DFT results

Calculations on BiInTe2 [Fd-3m] with r2SCAN+rVV10 yield a ρ of 7.32 g cm⁻³, an energy above the convex hull of competing phases of 45 meV/atom, a cohesive energy of 2.84 eV/atom and a N(E<sub>F</sub>) of 0.01 per eV per atom. With r2SCAN+rVV10, we obtain for MgCuGaSn3As6 [P3m1] a ρ of 5.95 g cm⁻³, a cohesive energy of 3.23 eV/atom and a N(E<sub>F</sub>) of 0.315 per eV per atom. Calculations on PbPd<sub>7</sub>BrF<sub>15</sub> [R3, no. 146] with r2SCAN0 yield a formation energy per atom of -1.67 eV/atom. With r2SCAN+rVV10, we obtain for TlGaTe2 [I4/mcm] a magnetization M of 0.00 μB per atom. With r2SCAN+U, we obtain for calcium iron aluminum oxide (Ca<sub>2</sub>FeAlO<sub>6</sub>) [P2<sub>1</sub>/c, no. 14] (element: O) a surface oxygen vacancy formation energy of -0.53 eV. Calculations on LiHgZn<sub>3</sub>InS<sub>6</sub> [Pm, no. 6] with r²SCAN yield a ρ of 4.82 g cm⁻³, an energy above the convex hull of competing phases of 39 meV/atom and a cohesive energy of 3.07 eV/atom. With r2SCAN+rVV10, we obtain for the (201) radium nitrate surface [Pnma, no. 62] a surface energy per unit area of 0.32 J m⁻². With r²SCAN, we obtain for magnesium iron molybdenum nitride (Mg<sub>2</sub>FeMoN<sub>4</sub>) [Pc, no. 7] a largest atomic magnetic moment of 3.10 μB, a magnetisation μ<sub>0M</sub> of 0.00 T and an energetic preference for ferromagnetism over the lowest-lying alternative ordering of -24 meV per magnetic atom. Calculations on Li on Zn's site in CdZn2O3 [Cc] with r2SCAN, against HSE06's band edges yield an E<sub>C</sub> − E<sub>D</sub> of 1.59 eV, a distance of the deepest charge transition level from the closer band edge of 0.26 eV and a dopant acceptor level above the VBM of 0.26 eV. Calculations on Nb<sub>3</sub>MoCo<sub>2</sub>Ni<sub>2</sub>Si<sub>4</sub> [Pm, no. 6] with r²SCAN yield a B<sub>0</sub> of 221 GPa. With r2SCAN+rVV10, we obtain for LaIrO3 [Pnma] a formation energy per atom of -2.30 eV/atom. With r²SCAN, we obtain for beryllium aluminate [P-3m1, no. 164] a high-frequency dielectric constant ε<sub>∞</sub> (r2SCAN) of 2.99. With r²SCAN, we obtain for BaGe [P21/c] a B<sub>0</sub> of 32 GPa. Calculations on cubic scandium oxide [Ia-3, no. 206] with r2SCAN+rVV10 yield a formation energy per atom of -3.91 eV/atom. When it is measured, the formation enthalpy is -1908 kJ/mol. With r²SCAN, we obtain for the (100) intermetallic Pd<sub>2</sub>AuAl surface [P4/mbm, no. 127] a surface energy per unit area of 1.59 J m⁻². With r2SCAN+rVV10, we obtain for Li7VAs4 [C2/c] a magnetization M of 0.00 μB per atom.